montroydite (HgO) in Pnma, +2% biaxial strain in the (001) plane, other dimensions held / rVV10 (remark: doubtful: two programs disagree under rVV10) / energy relative to the unstrained cell 4.887 meV/atom
Cs2NaGaH6 in Fm-3m / MS-PBEl / formation energy -0.1 eV/atom
PbSn2ZnS4 in Cm / HSEsol / calculated band gap 1.3 eV
Lu2Hf2O7 in C2/m / r2SCAN+D3(BJ)-ATM / volume 15 Å³/atom
Rb2AuI in Cmcm / PET-MAD-S 1.6 (machine-learned potential) (remark: without LO-TO splitting) / highest zone-center phonon frequency 105 cm-1
V4AgCuC2 in P-6m2 / PET-MAD-S 1.6 (machine-learned potential) (remark: without LO-TO splitting) / highest zone-center phonon frequency 719 cm-1
L12 TiCo3 in Pm-3m / MS-PBEl (remark: doubtful) / net magnetic moment 0.7 μB/atom
ZrRh2 in Fd-3m / TM / calculated band gap 0.0 eV
VMoIrAu in Pmmm / hybrid DFT (HSE06) / transverse speed of sound in a polycrystal 3.150 km/s / elastic Debye temperature 427.1 K
Ag2HgGeS2Se2 in Fmm2 / HSE12s / calculated band gap 0.9 eV
HfMoSe3Te in P3m1 / r2SCAN+rVV10 / lowest optical phonon at the zone centre (negative if imaginary) 18.95 cm⁻¹
alpha-ThSi2-type LaGe2 / MACE-MPA-0 (machine-learned potential) (remark: without LO-TO splitting) / highest zone-center phonon frequency 194 cm-1
Sc2SbTe in R-3m / LDA+SOC / density of states within about 0.2 eV of the Fermi level 0.557 states/eV per atom / mean Fermi velocity 4.544 10⁵ m/s
Ge2Se3 in R-3m / r2SCAN+rVV10 (remark: without LO-TO splitting) / highest zone-center phonon frequency 262 cm-1
Cu2GeSTeSe in P21 / PET-MAD-S 1.6 (machine-learned potential) / shear modulus (Hill average) 23.94 GPa / Young's modulus (Hill average) 63.73 GPa / Poisson's ratio (Hill average) 0.331 / longitudinal speed of sound in a polycrystal 4.155 km/s / transverse speed of sound in a polycrystal 2.088 km/s / elastic Debye temperature 248.4 K
hexagonal Mg3BN3, under biaxial strain of +1.6% in the (10-10) plane / DFT (r2SCAN) / energy relative to the unstrained cell 3.799 meV/atom / mean in-plane stress, positive in tension 3.037 GPa